{"formula": "Si(111) with an on-top H monolayer (one per top Si) plus an additional 2.6 HCl per nm²", "case": "recoil ejection of Si from the surface, kick along the outward normal to the Si atom and not to its ligands, which has 1 Si-Si and 3 Si-Cl bonds to the surface or its ligands and lies 0.82 Å below the highest atom, 1.15 nm² cell at 0 K", "xc": "r²SCAN molecular dynamics", "remark": "not checked against measurements", "estimated kinetic energy of outward center-of-mass motion of escaped SiCl3 for a recoil of 13.55 eV [eV]": 0.89, "estimated final outward KE of ejected Si following a recoil of 14.3 eV [eV]": 0.01, "estimated final outward KE of ejected Si following a recoil of 17.51 eV [eV]": 4.10}